First-principles data

We ran r²SCAN on HSE06 geometries on La on Hf's site next to Nb on Hf's site in monoclinic HfO2 [P21/c] (charge +2, spin 1, about C1 symmetry, nucleus: Nb with 7 O at 1.87 to 2.27 Å, part of the defect, 7.77 Å from the atom with the most spin) (remark: not checked against measurements; the sign means little, as η is near 1) and found that its quadrupole coupling eQVzz/h of ⁹³Nb is 73.2 MHz.